First-principles data

| Compound | Case | Theory | Remark | Result |
|---|---|---|---|---|
| Mo(110) with one threefold-site O atom per two top-layer Mo atoms (2×1 periodicity) | surface Mo atom (bonded to 2 O and 10 Mo, and to F of the adsorbate; 1.1 Å below the adsorbate-free surface's top heavy atom; one of 2 alike) beside reacted XeF2 (split into Xe (with no bond to the surface) and 2 × F (on Mo)), adsorbate coverage of 0.89 per nm² | RPBE ΔSCF on r2SCAN+rVV10 geometries | its lab check passed, but had no case like this; other products may be lower | Mo 3d5/2 core-level binding energy (CLBE, Fermi-level reference, aligned to one measured peak) 228.34 eV; ΔBE(Mo 3d5/2) vs. the substrate peak 0.44 eV |
| Si(100)-(2×1) with one OH and one H coadsorbed on each dimer in a non-alternating arrangement along the row | Mo atom (in Cl2MoO2; bonded to 2 O and 2 Cl, and to Si of the surface) of reacted MoO2Cl2 (inserted into a surface Si-Si bond), adsorbate coverage of 0.85 per nm² | HSE06 ΔSCF on r2SCAN+rVV10 geometries | its lab check passed, but had no case like this; its calibration, in a metal, may not carry over; other products may be lower; less sure, as electrons probably drifted into a level that the hole pulls down; functionals disagree widely; less sure for a transition metal in a compound | Mo 3d5/2 core-electron binding energy (CEBE) from the adsorbate-free substrate's vacuum level on a scale anchored to one measured line 235.79 eV |
| bare (110)-oriented tungsten surface | Mo atom (bonded to 2 O and 2 Cl, and to 2 W of the surface) of intact adsorbed MoO2Cl2, adsorbate coverage of 0.88 per nm² | r2SCAN ΔSCF on r2SCAN+rVV10 geometries | its lab check passed, but had no case like this; partly dissociated, with a bond stretched by over 18%; its calibration, in a metal, may not carry over; at best metastable, as a reacted form is lower; less sure for a transition metal in a compound | Mo 3d5/2 core-level binding energy (CLBE, Fermi-level reference, aligned to one measured peak) 228.17 eV |